Computed values

Within SevenNet-l3i5 (machine-learned potential), Mn5FePt2Ni8 (P-1) (-1% biaxial strain parallel to (001)) is found to have an average volume per atom of 12.0 A^3/atom. Fe5PtPdNi (Amm2) (+1% biaxial strain in the (001) plane, other dimensions held) was studied in r2SCAN meta-GGA, where its net magnetization equals 2.01 μB/atom. An atomically thin sheet of TiSn2Se6 (in-plane strain: +4%, biaxial) was studied in GGA-PBEsol, where its electronic DOS in a window of about ±0.2 eV centered on the Fermi energy equals 0.269 states/eV per atom, its strain energy equals 26.83 meV per atom and its mean normal membrane stress (tension positive) equals 2.434 N/m. Within rev-vdW-DF2, Ni2Cu2Al3 (I4mm) (+1.2% biaxial strain parallel to (001)) is found to have an electronic DOS in a window of about ±0.2 eV centered on the Fermi energy of 0.334 states/eV per atom.